Simulation summary

RPBE on rescaled rev-vdW-DF2 geometries predicts that a layer of atomic F on the Co/Si-terminated CoSi(100) surface (5.1 F atoms/nm²) (remark: the same calculation in rev-vdW-DF2 missed its lab check on pure metals; the clean slab may be magnetic) has a layer adsorption energy per F atom, referenced to HF(g) minus ½ H2(g), exothermic negative of -0.91 eV.
r2SCAN+rVV10 on rescaled rev-vdW-DF2 geometries predicts that a layer of atomic F on the Si-terminated hexagonal MoSi2(10-11) surface (5.6 F atoms/nm²) (remark: the same calculation in rev-vdW-DF2 missed its lab check on pure metals) has a layer adsorption energy per F atom, referenced to HF(g) minus ½ H2(g), exothermic negative of -1.40 eV.